First-principles data

According to PBE+D3(BJ), TiS2 in P-3m1 (-2.4% biaxial strain in the (0001) plane) has a perpendicular strain ε_⊥ along the (0001) normal of 0.954 %.
According to AM05, K2NbSbO6 in Fm-3m (remark: doubtful: it includes the strain energy of another functional's geometry) has an E_f of -2.01 eV atom⁻¹.